Computed values

| Crystal | Case | Theory | Remark | Result |
|---|---|---|---|---|
| S diffusion along the coincident-site Cu(111)/SiO2(0001) heterointerface (O-terminated α-quartz SiO2) | matched at 4:1 surface cells, rotated by 0°, SiO2 strained by 2.8% and 2.8% | DFT (r2SCAN) | this method missed its lab check; an idealized interface; may depend on the cell's width | Em^[-101] (S interstitial/interstitialcy) 1.09 eV; Em^[1-21] (S interstitial/interstitialcy) 1.27 eV |
| S diffusion along the Σ13 (320)[001] symmetric tilt grain boundary in fcc Cu | - | DFT (PBEsol) | the same calculation in r2SCAN missed its lab check; may depend on the cell's width | Em^[001] (S interstitial/interstitialcy) 1.05 eV; Em^[2-30] (S interstitial/interstitialcy) 1.41 eV |